Simulation summary

1. amorphous In-Ga-Zn oxide (In:Ga:Zn = 2:1:2), O atom (bonded to 3 In and 1 Zn; 3.19 Å from the defect) at an O vacancy (charge 0; the missing O was bonded to 2 In and 1 Zn; nearest metals In at 1.7 Å, In at 1.9 Å, Zn at 2.0 Å, Zn at 2.9 Å and Ga at 3.6 Å): HSE06 on r2SCAN geometries (remark: such values missed their lab check; a learned potential made the glass) ¹⁷O QCC (C_Q) 2.18 MHz
2. amorphous In2O3, O atom (bonded to 4 In; 3.55 Å from the defect) at an O vacancy holding two H (charge +2; as one H on metal and a hydroxyl; the missing O was bonded to 4 In; nearest metals In at 2.1 Å, In at 2.1 Å, In at 2.4 Å, In at 2.6 Å and In at 3.5 Å): r²SCAN (remark: such values missed their lab check; a learned potential made the glass) ¹⁷O QCC (C_Q) 1.90 MHz, electric field gradient asymmetry parameter 0.83
3. a-InGaZnO (In:Ga:Zn = 5:1:6), O atom (bonded to 3 In and 1 Zn; 2.71 Å from the defect) at interstitial H (charge -1; as H on metal; nearest metals Zn at 1.6 Å, In at 2.0 Å, In at 3.3 Å, In at 3.3 Å and Zn at 3.4 Å): LAK on r2SCAN geometries (remark: such values missed their lab check; a learned potential made the glass; usually not the lowest form at this charge) ¹⁷O QCC (C_Q) 2.07 MHz
4. a-InGaZnO (In:Ga:Zn = 3:1:1), O atom (bonded to 3 In at 2.05 to 2.11 Å), defect-free, melt-quenched sample 7: HSE06 on r2SCAN geometries (remark: such values missed their lab check; a learned potential made the glass) ¹⁷O QCC (C_Q) 6.06 MHz
5. amorphous Ga2O3, O atom (bonded to 3 Ga; 2.83 Å from the defect) at an O vacancy holding one H (charge +1; as H on metal; the missing O was bonded to 3 Ga; nearest metals Ga at 1.9 Å, Ga at 1.9 Å, Ga at 2.2 Å, Ga at 3.2 Å and Ga at 3.4 Å): LAK on r2SCAN geometries (remark: such values missed their lab check; a learned potential made the glass) ¹⁷O QCC (C_Q) 5.01 MHz
6. amorphous Ga-Zn-O with Ga:Zn = 1:2, O atom (bonded to 1 Ga and 2 Zn at 1.85 to 1.94 Å), defect-free, melt-quenched sample 5: r²SCAN (remark: such values missed their lab check; a learned potential made the glass) ¹⁷O QCC (C_Q) 4.11 MHz, electric field gradient asymmetry parameter 0.57
7. a-InGaZnO (In:Ga:Zn = 1:2:1), O atom (bonded to 1 In, 1 Ga and 1 Zn; 2.72 Å from the defect) at interstitial H (charge -1; as H on metal; nearest metals Ga at 1.6 Å, Zn at 2.2 Å, Zn at 2.6 Å, Ga at 3.1 Å and Ga at 3.2 Å): r²SCAN (remark: such values missed their lab check; a learned potential made the glass; usually not the lowest form at this charge; includes a lasting rearrangement of the glass) ¹⁷O QCC (C_Q) 5.48 MHz, electric field gradient asymmetry parameter 0.31
8. a-InGaZnO (In:Ga:Zn = 1:1:2), O atom (bonded to 1 In, 1 Ga and 1 Zn; 2.97 Å from the defect) at an O vacancy holding two H (charge 0; as two H on metals; the missing O was bonded to 1 In, 1 Ga and 2 Zn; nearest metals In at 2.1 Å, Zn at 2.1 Å, Zn at 2.1 Å, Ga at 2.5 Å and Zn at 3.4 Å): r²SCAN (remark: such values missed their lab check; a learned potential made the glass) ¹⁷O QCC (C_Q) 6.00 MHz, electric field gradient asymmetry parameter 0.45
9. amorphous In-Ga-O with In:Ga = 1:5, O atom (bonded to 3 Ga; 2.94 Å from the defect) at an O vacancy (charge 0; the missing O was bonded to 1 In and 2 Ga; nearest metals Ga at 1.6 Å, Ga at 2.1 Å, In at 2.2 Å, Ga at 3.0 Å and Ga at 3.3 Å): r²SCAN (remark: such values missed their lab check; a learned potential made the glass) ¹⁷O QCC (C_Q) 5.21 MHz, electric field gradient asymmetry parameter 0.23
10. a-InGaZnO (In:Ga:Zn = 3:2:1), O atom (bonded to 3 In and 1 Ga; to 4 In without the defect; 1.91 Å from the defect) at an O vacancy (charge +2; the missing O was bonded to 1 In and 2 Ga; nearest metals In at 2.3 Å, Ga at 2.3 Å, Ga at 2.4 Å, In at 2.9 Å and In at 3.4 Å): HSE06 on r2SCAN geometries (remark: such values missed their lab check; a learned potential made the glass; includes a lasting rearrangement of the glass) ¹⁷O QCC (C_Q) -2.57 MHz
11. a-InGaZnO (In:Ga:Zn = 1:3:6), O atom (bonded to 1 In, 2 Ga and 1 Zn; 3.97 Å from the defect) at interstitial H (charge +1; as a hydroxyl; nearest metals Zn at 2.4 Å, Zn at 2.4 Å, Zn at 2.5 Å, In at 2.8 Å and Ga at 2.8 Å): r²SCAN (remark: such values missed their lab check; a learned potential made the glass; includes a lasting rearrangement of the glass) ¹⁷O QCC (C_Q) -1.96 MHz, electric field gradient asymmetry parameter 0.89
12. amorphous In-Ga-Zn oxide (In:Ga:Zn = 4:1:1), O atom (bonded to 4 In; 3.83 Å from the defect) at interstitial H (charge -1; as H on metal; nearest metals In at 1.8 Å, Zn at 2.0 Å, In at 2.6 Å, Ga at 3.0 Å and Ga at 3.2 Å): r²SCAN (remark: such values missed their lab check; a learned potential made the glass; usually not the lowest form at this charge) ¹⁷O QCC (C_Q) -1.95 MHz, electric field gradient asymmetry parameter 0.79
13. amorphous Ga-Zn oxide (Ga:Zn = 5:1), O atom (bonded to 3 Ga; 2.74 Å from the defect) at an O vacancy holding two H (charge +2; as one H on metal and a hydroxyl; the missing O was bonded to 3 Ga; nearest metals Ga at 1.8 Å, Ga at 1.8 Å, Ga at 2.5 Å, Ga at 3.3 Å and Ga at 3.4 Å): HSE06 on r2SCAN geometries (remark: such values missed their lab check; a learned potential made the glass) ¹⁷O QCC (C_Q) 5.19 MHz
14. amorphous In-Zn-O with In:Zn = 2:1, O atom (bonded to 4 In; 3.48 Å from the defect) at an O vacancy (charge 0; the missing O was bonded to 3 In and 1 Zn; nearest metals In at 1.6 Å, Zn at 1.8 Å, In at 2.0 Å, In at 2.9 Å and In at 3.7 Å): LAK on r2SCAN geometries (remark: such values missed their lab check; a learned potential made the glass; includes a lasting rearrangement of the glass) ¹⁷O QCC (C_Q) 3.02 MHz
15. amorphous In-Ga-O with In:Ga = 3:1, O atom (bonded to 4 In; to 3 In without the defect; 2.77 Å from the defect) at an O vacancy with one H 2.3 Å away (charge -1; as H on metal; the missing O was bonded to 3 In; the metals nearest to the vacant site are In at 1.3 Å, In at 2.0 Å, In at 2.5 Å, In at 3.7 Å and In at 3.8 Å): HSE06 on r2SCAN geometries (remark: such values missed their lab check; a learned potential made the glass; the structure isn't a minimum in HSE06; it may ionize in a larger cell; metals trap two of the electrons, and in HSE06 such forms are almost never as stable as charge +1) ¹⁷O QCC (C_Q) 1.74 MHz
16. amorphous Ga-Zn-O with Ga:Zn = 2:1, O atom (bonded to 2 Ga and 1 Zn; to 2 Ga without the defect; 3.09 Å from the defect) at an O vacancy holding one H (charge -1; as H on metal; the missing O was bonded to 3 Ga; nearest metals Ga at 1.5 Å, Ga at 2.0 Å, Zn at 2.7 Å, Ga at 2.8 Å and Zn at 3.4 Å): r²SCAN (remark: such values missed their lab check; a learned potential made the glass; metals trap two of the electrons) ¹⁷O QCC (C_Q) -4.03 MHz, electric field gradient asymmetry parameter 0.73
17. a-InGaZnO (In:Ga:Zn = 1:4:1), O atom (bonded to 2 In and 1 Ga at 1.84 to 2.27 Å), defect-free, melt-quenched sample 5: r²SCAN (remark: such values missed their lab check; a learned potential made the glass) ¹⁷O QCC (C_Q) 5.67 MHz, electric field gradient asymmetry parameter 0.25
18. InGaZnO4 (amorphous, quench rate = 3 K/ps), O atom (bonded to 1 In, 1 Ga and 2 Zn; 3.35 Å from the defect) at interstitial H (charge +1; as a hydroxyl; nearest metals Ga at 2.3 Å, Ga at 2.6 Å, In at 2.8 Å, Zn at 2.9 Å and In at 3.0 Å): LAK on r2SCAN geometries (remark: such values missed their lab check; a learned potential made the glass; includes a lasting rearrangement of the glass) ¹⁷O QCC (C_Q) -2.06 MHz
19. a-InGaZnO (In:Ga:Zn = 2:1:1), O atom (of a hydroxyl; neighbours Ga at 1.91 Å (which has 4 O), Zn at 2.00 Å (4 O), In at 2.47 Å (7 O); H at 0.981 Å; 0.98 Å from the defect) at interstitial H (charge -1; as a hydroxyl; nearest metals Ga at 2.2 Å, Zn at 2.3 Å, In at 2.4 Å, In at 3.0 Å and In at 3.0 Å): HSE06 on r2SCAN geometries (remark: such values missed their lab check; a learned potential made the glass; it may ionize in a larger cell; metals trap two of the electrons, and in HSE06 such forms are almost never as stable as charge +1) ¹⁷O QCC (C_Q) -5.41 MHz, electric field gradient asymmetry parameter 0.32
20. amorphous In-Zn-O with In:Zn = 1:3, O atom (bonded to 1 In and 3 Zn; 2.90 Å from the defect) at an O vacancy (charge +2; the missing O was bonded to 1 In and 3 Zn; nearest metals Zn at 2.1 Å, Zn at 2.1 Å, In at 2.5 Å, Zn at 2.8 Å and In at 3.3 Å): LAK on r2SCAN geometries (remark: such values missed their lab check; a learned potential made the glass) ¹⁷O QCC (C_Q) -1.75 MHz
21. amorphous In-Ga-Zn oxide (In:Ga:Zn = 10:1:1), O atom (bonded to 2 In, 1 Ga and 1 Zn at 1.87 to 2.18 Å), defect-free, quenched sample 5: r²SCAN (remark: such values missed their lab check; a learned potential made the glass) ¹⁷O QCC (C_Q) 3.13 MHz, electric field gradient asymmetry parameter 0.34
22. amorphous In-Ga-O with In:Ga = 2:1, O atom (bonded to 1 In and 2 Ga; to 2 In and 2 Ga without the defect; 2.14 Å from the defect) at an O vacancy (charge +2; the missing O was bonded to 2 In and 2 Ga; nearest metals Ga at 2.3 Å, Ga at 2.3 Å, In at 2.4 Å, In at 2.4 Å and In at 3.6 Å): HSE06 on r2SCAN geometries (remark: such values missed their lab check; a learned potential made the glass; the sign means little, as η is near 1) ¹⁷O QCC (C_Q) 4.37 MHz
23. amorphous In-Zn-O with In:Zn = 1:1, O atom (bonded to 4 In; 3.37 Å from the defect) at interstitial H (charge -1; as a hydroxyl; nearest metals In at 2.6 Å, Zn at 2.6 Å, In at 2.6 Å, In at 2.9 Å and Zn at 2.9 Å): HSE06 on r2SCAN geometries (remark: such values missed their lab check; a learned potential made the glass; metals trap two of the electrons, and in HSE06 such forms are almost never as stable as charge +1; includes a lasting rearrangement of the glass) ¹⁷O QCC (C_Q) 2.16 MHz
24. amorphous In-Zn oxide (In:Zn = 1:2), O atom (bonded to 2 In and 2 Zn; to 2 In and 1 Zn without the defect; 3.84 Å from the defect) at interstitial H (charge -1; as a hydroxyl; nearest metals Zn at 2.3 Å, Zn at 2.4 Å, In at 2.8 Å, Zn at 3.0 Å and In at 3.0 Å): r²SCAN (remark: such values missed their lab check; a learned potential made the glass; it may ionize in a larger cell; metals trap two of the electrons, and in HSE06 such forms are almost never as stable as charge +1) ¹⁷O QCC (C_Q) 2.30 MHz, electric field gradient asymmetry parameter 0.64
25. amorphous In-Ga-Zn oxide (In:Ga:Zn = 2:3:1), O atom (bonded to 2 In, 1 Ga and 1 Zn at 1.97 to 2.41 Å), defect-free, quenched sample 4: HSE06 on r2SCAN geometries (remark: such values missed their lab check; a learned potential made the glass) ¹⁷O QCC (C_Q) 5.91 MHz
26. amorphous In-Ga-Zn oxide (In:Ga:Zn = 1:3:2), O atom (neighbours Ga at 1.91 Å (which has 4 O), Zn at 1.96 Å (4 O), Zn at 2.11 Å (4 O), In at 2.20 Å (5 O); 2.18 Å from the defect) at an O vacancy (charge +2; the missing O was bonded to 3 Ga and 1 Zn; nearest metals Ga at 2.1 Å, Ga at 2.3 Å, Ga at 2.3 Å, Zn at 2.4 Å and Ga at 3.0 Å): HSE06 on r2SCAN geometries (remark: such values missed their lab check; a learned potential made the glass) ¹⁷O QCC (C_Q) -2.46 MHz, electric field gradient asymmetry parameter 0.89
27. amorphous In-Ga-Zn oxide (In:Ga:Zn = 5:1:3), O atom (bonded to 3 In and 1 Zn; to 2 In and 1 Zn without the defect; 3.93 Å from the defect) at interstitial H (charge +1; as a hydroxyl; nearest metals Ga at 2.3 Å, In at 2.5 Å, Ga at 2.8 Å, In at 2.9 Å and Zn at 3.0 Å): HSE06 on r2SCAN geometries (remark: such values missed their lab check; a learned potential made the glass; includes a lasting rearrangement of the glass) ¹⁷O QCC (C_Q) -2.70 MHz
28. amorphous Ga-Zn oxide (Ga:Zn = 1:1), O atom (of a hydroxyl; neighbours Ga at 1.87 Å (which has 4 O), Zn at 2.00 Å (4 O); H at 0.966 Å; 0.97 Å from the defect) at interstitial H (charge +1; as a hydroxyl; nearest metals Ga at 2.4 Å, Zn at 2.6 Å, Ga at 3.2 Å, Zn at 3.4 Å and Zn at 3.6 Å): HSE06 on r2SCAN geometries (remark: such values missed their lab check; a learned potential made the glass; includes a lasting rearrangement of the glass; the sign means little, as η is near 1) ¹⁷O QCC (C_Q) 7.19 MHz, electric field gradient asymmetry parameter 0.88
29. amorphous In-Zn-O with In:Zn = 5:1, O atom (bonded to 4 In; 3.66 Å from the defect) at interstitial H (charge -1; as H on metal; nearest metals In at 1.8 Å, In at 2.2 Å, In at 2.8 Å, In at 3.0 Å and In at 3.3 Å): r²SCAN (remark: such values missed their lab check; a learned potential made the glass; the structure isn't a minimum in HSE06; usually not the lowest form at this charge) ¹⁷O QCC (C_Q) 3.44 MHz, electric field gradient asymmetry parameter 0.29